{"formula": "Y4PdPt", "sg": "No. 26", "xc": "r²SCAN", "G-modulus [GPa]": 22, "Young's modulus E [GPa]": 61}